With DD-PBE0 on HSE06 geometries, we obtain for Al substituting for Hf next to Ti substituting for Hf in ferroelectric orthorhombic hafnium oxide (charge 0, spin 1/2, about C1 symmetry, nucleus: Al with 6 O at 1.88 to 2.03 Å, part of the defect, 1.88 Å from the atom with the most spin) (remark: a lower, rearranged state exists; the electron may be partly the host's own; the isotropic part lacks core polarization) an isotropic ²⁷Al hyperfine coupling a of -30.3 MHz and an axial ²⁷Al hyperfine coupling b (A∥ = a + 2b) of 1.18 MHz.
With HSE06, we obtain for Al substituting for Si next to Al substituting for Si in sinoite (disilicon dinitride oxide) (in its lowest form at each charge) (remark: the supercell may bias an open shell's anisotropy; not checked against measurements) a change in formation energy at a hydrostatic volume change of -1.5% (charge -1, Fermi level at the valence band top) of 193 meV, a change in formation energy at a hydrostatic volume change of +1.5% (charge -1, Fermi level at the valence band top) of -202 meV, a change in formation energy at -2% biaxial strain in the (001) plane (charge -1, Fermi level at the valence band top) of 382 meV, a change in formation energy at +2% biaxial strain in the (001) plane (charge -1, Fermi level at the valence band top) of -471 meV, a change in formation energy at -1% strain under uniaxial stress along [100] (charge -1, Fermi level at the valence band top) of 110 meV and a change in formation energy at +1% strain under uniaxial stress along [100] (charge -1, Fermi level at the valence band top) of -123 meV.
With HISS, we obtain for the F_O defect in a-Ga-Zn-O (Ga/Zn = 1/1) (at an O site originally bonded to Ga at 1.86 Å, Ga at 1.87 Å, Zn at 1.93 Å) (remark: a learned potential made the glass; not checked against measurements; one site in one model) a Fermi level, counted upwards from the conduction band minimum, at which the ion takes two electrons and parts into a neutral O vacancy and a distant ion (charge +1) of -0.58 eV.
Calculations on polar orthorhombic (Pca21) Hf0.5Zr0.5O2 with Al on 3.12% of the cation sites and P on 3.12% of the cation sites (stress-free, one quasi-random Hf15Zr15AlPO64 cell, uniform polarization reversal with oxygen crossing the cation planes, through Pbcm) with PBEsol (remark: the same calculation in r2SCAN+rVV10 missed its lab check; real films switch at far lower fields) yield an intrinsic coercive field from the path's steepest slope (forward) of 24.1 MV/cm and an intrinsic coercive field from the path's steepest slope (backward) of 24.9 MV/cm.
With ωB97M-V//r2SCAN+rVV10, we obtain for the reaction Cl* + H* → HCl(g) (recombinative desorption) at two bonded surface atoms (Ga-Cl and As-H) on otherwise clean GaAs(111)A-2×2 (1.66 nm² cell) (remark: r2SCAN+rVV10 missed its lab check on barriers) an activation barrier of 1.37 eV and a reverse barrier (from the adsorbed products) of 0.54 eV.
With HSE06 ΔSCF on r2SCAN+rVV10 geometries, we obtain for a surface Zr atom (bonded to 6 O, and to Si of the adsorbate; 1.1 Å below the adsorbate-free surface's top heavy atom) beside the adsorbed product of the step SiCl3* → SiCl2* + Cl* (earlier: Si2Cl6 dissociates at its bond to SiCl3; SiCl3 = trichlorosilyl) on clean (-111)-oriented monoclinic ZrO2 surface (coverage 0.75 per nm²) (remark: its lab check passed, but had no case like this; its calibration, in a metal, may not carry over; the product may have lower forms; less sure for a transition metal in a compound) a core-level Zr 3d5/2 binding energy (from the vacuum level of the adsorbate-free surface, calibrated to one measured line) of 186.28 eV.
Calculations on Sb/Ir(111) (single adatom, B step, triangular microfacet) with transition-state theory on PBEsol with r2SCAN+rVV10's prefactor (remark: the same calculation in r2SCAN+rVV10 missed its lab check on barriers) yield a rate per path of descending the step by a hop (25 °C) of 65 s⁻¹, a rate per path of descending the step by a hop (100 °C) of 8500 s⁻¹, a rate per path of descending the step by a hop (250 °C) of 2.2e+06 s⁻¹ and a rate per path of descending the step by a hop (400 °C) of 4.8e+07 s⁻¹.
With RPBE//rev-vdW-DF2, we obtain for the reaction MoF6* → MoF5* + F* on Si-terminated tetragonal MoSi2(112) precovered with 6.5 CH3 per nm² (1.24 nm² cell) (remark: the surface itself rearranges; the layer rearranges into a higher form than its reference, and a lower one may exist; the layer has a lower arrangement that the search missed; the saddle has no imaginary mode on a rigid slab; may include a further rebuilding of the surface; the saddle is mainly another motion than the bond's breaking; the reactant is unbound in this method, so this means little) an activation barrier from the adsorbed reactant of 0.53 eV.
With harmonic transition-state theory on rev-vdW-DF2, we obtain for CH3C(C)NCCHN* → CH3C(C)NC* + HCN* on the Al/Co-terminated CoAl(110) surface with 14.3 preadsorbed Al atoms/nm² (0.91 nm² cell) (remark: this method missed its lab check on clean surfaces' barriers; an adsorbed state may be short-lived; the barrier may be too high, as the path starts above the reactants' lowest state; the surface itself rearranges; the barrier may be too low, as DFT didn't follow the whole path) a log10 of the forward rate constant in s⁻¹ (200 °C) of -5.3, a log10 of the forward rate constant in s⁻¹ (300 °C) of -2.0 and a log10 of the forward rate constant in s⁻¹ (400 °C) of 0.4.
Calculations on a wurtzite-phase Al0.67Sc0.33N(0001) layer between two molybdenum (110) contacts held at the same potential (8 cation planes thick, ordered alloy with zigzag chains of the rarer cation, bcc Mo strained to fit the film, single domain, with Y in place of all the outermost cations at its top interface, polarized away from the top interface, planes counted from the interface that the polarization points away from) with r2SCAN+rVV10 (remark: not checked against measurements) yield a mean cation Bader charge in cation plane 7 of 2.22 e and a mean cation Bader charge in cation plane 8 of 2.01 e.
With r²SCAN, we obtain for an interstitial Ni atom in α-alumina (net spin 0 μB at charge 0 and 1 μB at charge -1) (remark: one charge is never the lowest (negative U); this method missed its lab check) a transition level above valence band (0/-1) of 7.05 eV and a transition level below conduction band (0/-1) of 0.10 eV.
Calculations on Pt diffusing by the vacancy mechanism in purple plague (Fm-3m, #225) (starting from Pt on Al's site and a vacancy of Al, whose lowest pair has Pt moved to Au's site, rich limits set by the pure elements or spontaneous vacancies, ignoring other compounds) with PBEsol on r2SCAN geometries (remark: the same calculation in r2SCAN missed its lab check; diffusion in real samples may be far faster) yield an activation energy of diffusion with equilibrium vacancies (Au-rich) of 1.97 eV and an activation energy of diffusion with equilibrium vacancies (Al-rich) of 2.65 eV.
With r2SCAN+rVV10, we obtain for niobium cluster (n = 2) on a bare TaN(100) substrate in the distorted cubic phase (lowest form found, unreacted with the surface) (remark: this method missed its lab check; rests on an intact structure that is metastable against reacting with the surface; the program warned about an electronic state; the slab's magnetism may be an artefact; a soft, vacancy-free slab, unlike the real crystal) a binding energy per atom against isolated adatoms (positive if bound) of 0.88 eV and an energy to detach one atom as an isolated adatom of 1.77 eV.
With RPBE, we obtain for Ru diffusion along the coincidence interface of Mo(001) with TiN(001) (matched at 8:9 surface cells, rotated by 45°, TiN strained by -0.7% and -0.7%) (remark: the same calculation in r2SCAN missed its lab check; an idealized interface) a segregation energy from its most stable site in bulk Mo (negative if bound) of -1.83 eV.
Calculations on an O atom (bonded to 3 In and 1 Ga; 2.55 Å from the defect) at an O vacancy (charge 0; the missing O was bonded to 3 In and 1 Ga; nearest metals In at 2.0 Å, In at 2.1 Å, In at 2.1 Å, Ga at 2.3 Å and Ga at 4.0 Å) in amorphous In-Ga oxide (In:Ga = 2:1) with r²SCAN (remark: not checked against measurements; a learned potential made the glass; it may ionize in a larger cell; with the core hole its sign may differ) yield an initial-state O 1s binding-energy shift (relative to its element's mean in the defect-free film) of 0.58 eV and an initial-state O 1s binding-energy shift (relative to the same atom without the defect) of 0.27 eV.
Calculations on Be substituting for Si next to Mg substituting for Si in 4H-silicon carbide (4H polytype, charge 0, spin 1, on the hexagonal site of Si and the hexagonal site of Si, about C1 symmetry) with PBEsol on HSE06 geometries (remark: may be spin-contaminated) yield a net spin on all the Be atoms of 0.01 electrons, a net spin on all the C atoms of 1.78 electrons, a net spin on all the Mg atoms of 0.08 electrons and a net spin on all the Si atoms of 0.13 electrons.
With rev-vdW-DF2, we obtain for a bilayer of BiTeBr (Br-Bi-Te from the bottom) on BiTeBr (Te-Bi-Br from the bottom) sliding from AbC AcB to AbC BaC stacking (sites lettered from the bottom, anions in capitals) (remark: not checked against measurements; sensitive to the choice of valence shells) an energy of a shear domain wall (Frenkel-Kontorova model) of 0.474 eV/nm, an energy of a tensile domain wall (Frenkel-Kontorova model) of 0.781 eV/nm and a width of a tensile domain wall (Frenkel-Kontorova model) of 4.84 nm.
With ωB97M-V//ωB97X-D3(BJ), we obtain for the vapor-phase conversion of CuI into CuH(OH)I via H2O oxidative addition (remark: this method missed its lab check on transition metals' reaction enthalpies; a species has a lower, rearranged form; a species is a high-lying triplet, not what would really form) a reaction enthalpy at 298 K of 254.1 kJ/mol, a Gibbs energy of reaction at 100 °C and 1 bar of 291.4 kJ/mol, a Gibbs energy of reaction at 200 °C and 1 bar of 301.4 kJ/mol, a Gibbs energy of reaction at 300 °C and 1 bar of 311.1 kJ/mol and a Gibbs energy of reaction at 400 °C and 1 bar of 320.6 kJ/mol.
Calculations on an In atom (bonded to 5 O; 3.95 Å from the defect) at an O vacancy holding one H (charge +1; as H on metal; the missing O was bonded to 2 In and 1 Ga; nearest metals Ga at 1.9 Å, In at 1.9 Å, In at 2.5 Å, Ga at 2.9 Å and Zn at 3.0 Å) in amorphous In-Ga-Zn-O (In:Ga:Zn = 2:3:1) with HSE06 on r2SCAN geometries (remark: such values missed their lab check, which had only other elements; a learned potential made the glass) yield a quadrupole coupling C_Q of ¹¹⁵In of 352 MHz.
With LAK ΔSCF on r2SCAN geometries, we obtain for an added O atom (bonded to 2 Ti at 1.82 to 1.95 Å and 1 Ta at 2.18 Å; 1.8 Å into the amorphous Ta2O5 from the electrode's outer plane) at interstitial O (1.8 Å into the amorphous Ta2O5 from the electrode's outer plane) in a stack of TiN(001)–amorphous Ta2O5–TiN(001) junction with O added at an areal density of 5.2 nm⁻² (remark: atoms' shifts narrowly missed their lab check; one small model of the interface; includes a wider rearrangement of the stack; the oxide's binding energies are probably too high) a core-level O 1s binding energy (from the Fermi level, calibrated to one measured line) of 529.84 eV.
Calculations on the reaction O-ZrI3* + NH3 → O-ZrI2(NH2)* + HI (co-reactant's ligand exchange; following O-H* + ZrI4 → O-ZrI3* + HI; the grafted Zr is bonded to one O and one OH of the surface) on α-cristobalite SiO2(101) surface with 4.9 single silanol groups/nm² (1.63 nm² cell) with transition-state theory on HSE06-D3(BJ)//r2SCAN+rVV10 (remark: r2SCAN+rVV10 missed its lab check on barriers; the products lie above the transition state) yield a log10 of the rate of crossing the barrier in s⁻¹ (from the gas at 1 Torr, per free site, 300 °C) of -3.0, a log10 of the rate of crossing the barrier in s⁻¹ (from the gas at 1 Torr, per free site, 400 °C) of -2.3, a log10 of the rate constant of crossing the barrier in s⁻¹ (from the adsorbed state, 100 °C) of -8.8, a log10 of the rate constant of crossing the barrier in s⁻¹ (from the adsorbed state, 200 °C) of -4.3, a log10 of the rate constant of crossing the barrier in s⁻¹ (from the adsorbed state, 300 °C) of -1.3 and a log10 of the rate constant of crossing the barrier in s⁻¹ (from the adsorbed state, 400 °C) of 0.8.
Calculations on Be on Si's site in Si2CN4 (Aea2) with HSE06 yield a distance from the Be atom to its nearest neighbour, N (charge -2) of 1.69 Å and a displacement of the Be atom from the lattice site (charge -2) of 0.02 Å.
With rev-vdW-DF2, we obtain for H transfer from adsorbed SiH2Cl2 to the surface, leaving adsorbed SiHCl2, on Si-terminated C54-TiSi2(111) already bearing 1.7 C6H6 per square nanometer (1.82 nm² cell) (remark: this method missed its lab check on clean surfaces' barriers; it may split as it lands) an activation barrier from the adsorbed reactant of 0.07 eV.
With r2SCAN+rVV10, we obtain for the etch step Br2(g) → Br (on a further Si) + Br (on a further Si), with the surface's Si-Si parted, and Si-H formed (the first reaction of Br2 near the Si-Si back bond of (*Si)SiBr3; once the site has reacted with 2 HBr) on Si(100)-2×1 with the dangling bond of every dimer atom saturated by one H (1.18 nm² cell) a zero-point correction to the activation barrier (from the adsorbed state) of 0.01 eV, a zero-point correction to the transition-state energy (relative to the separated reactants) of 0.02 eV, a zero-point correction to the adsorption energy before reaction of 0.01 eV and a zero-point correction to the reaction energy (from the separated reactants to the product) of 0.02 eV.
Calculations on the gas-phase protolysis TaH2I3 + H2 → TaH3I2 + HI with r2SCAN-D4//ωB97X-D3(BJ) (remark: the same calculation in ωB97M-V missed its lab check on transition metals' reaction enthalpies) yield a reaction enthalpy at 298 K of 152.7 kJ/mol.
With ωB97M-V/C-PCM//B3LYP-D4, we obtain for the cluster-model (Si10, H-capped, (100)-like) edge SiHF-Si bond under oxidation by H2O2 with HCl in aqueous solution (3 further explicit waters, etchant at 1 mol/L, its parts already together, one-step oxidation) (remark: this method missed its lab check) a Gibbs energy barrier at 25 °C (largest rise from the reactants or any minimum reached first) of 94.9 kJ/mol and a log10 of the Eyring rate per bond in s⁻¹ (25 °C, 1 mol/L of preassociated etchant) of -3.8.
With r2SCAN+rVV10, we obtain for the ligand transfer F* + BCl3 → Cl* + BFCl2, which hands Cl to a top Mg atom (originally bonded to 5 F; already with 1 Cl in place of as many F) on MgF2(110) surface (1.58 nm² cell) (remark: not checked against measurements; the product has a lower form) a reaction energy (from the separated reactants to the separated products) of 0.45 eV and a desorption energy of the gaseous product of 0.81 eV.
With HSE06, we obtain for an interstitial Ar atom in corundum-type gallium oxide (remark: the carriers may be the host's own; a lower state may be missing; the host's gap may be too narrow; this method missed its lab check) a transition level above valence band (+2/0) of 2.58 eV and a transition level below conduction band (+2/0) of 2.06 eV.
With rev-vdW-DF2//r2SCAN+rVV10, we obtain for the reaction Cl* + AlMe2* → AlMe2Cl (ligand's removal by a reducing agent's fragment; following AlMe2Cl → AlMe2* + Cl*; the grafted Al is bonded to three Cu of the surface) on clean Cu(111) (0.88 nm² cell) (remark: not checked against measurements) a reaction energy (to the separated products) of 0.79 eV, a reaction energy (to the adsorbed products, before desorption) of -0.19 eV and a desorption energy of the gaseous product of 0.97 eV.
Calculations on an interstitial Si atom in zinc blende ZnS (F-43m, #216) with r²SCAN (remark: the spin is unsure; a lower state may be missing) yield a unpaired electrons (charge 0) of 0.0 and a unpaired electrons (charge -1) of 1.
With HSE06 on r2SCAN geometries, we obtain for a metal with a share of the trapped electrons at interstitial H (charge -1; with two electrons trapped on metals) in amorphous In-Ga-Zn-O (In:Ga:Zn = 1:3:2) (remark: such values missed their lab check, which had only other elements; a learned potential made the glass; some sites may ionize in a larger cell; some sites include a lasting rearrangement of the glass; most sites are probably less stable than at charge +1) a size of the quadrupole coupling C_Q of ¹¹⁵In (mean over 27 sites where that is In) of 332 MHz, a size of the quadrupole coupling C_Q of ¹¹⁵In (lowest of 27 sites where that is In) of 121 MHz, a size of the quadrupole coupling C_Q of ¹¹⁵In (highest of 27 sites where that is In) of 539 MHz, a scatter (1σ) of the size of the quadrupole coupling C_Q of ¹¹⁵In (over 27 sites where that is In) of 109 MHz, a size of the quadrupole coupling C_Q of ¹¹⁵In (mean over the 7 sites where it's bonded to 3 O) of 330 MHz and a size of the quadrupole coupling C_Q of ¹¹⁵In (mean over the 13 sites where it's bonded to 4 O) of 326 MHz.
Calculations on N substituting for O next to Si substituting for La in hexagonal lanthanum oxide (P-3m1, #164) (charge -1, spin 1/2, on the O site with 4 La at a mean 2.39 Å, about C1 symmetry, nucleus: La with 7 O at 2.40 to 2.91 Å, 3.81 Å from the atom with the most spin) with DD-PBE0 on HSE06 geometries (remark: this charge is never the stable one; the cell is far too small for this state; the isotropic part lacks core polarization) yield an isotropic ¹³⁹La hyperfine coupling a of 32.1 MHz and an axial ¹³⁹La hyperfine coupling b (A∥ = a + 2b) of 10.6 MHz.